{"compound": "silylated SiO₂ (α-cristobalite, (101) face) with 2.4 –OSi(CH₃)₃ and 2.4 residual OH per nm²", "system": "C atom (in a molecule with no bond to the surface; bonded to 3 H and C) of intact adsorbed EtOH, adsorbate coverage of 0.61 per nm²", "method": "PBEsol ΔSCF on r²SCAN+rVV10 geometries", "remark": "not checked against measurements; one of several forms of this termination", "core-level C 1s binding-energy shift (relative to C bonded to 3 H and C in gaseous EtOH) [eV]": -0.96}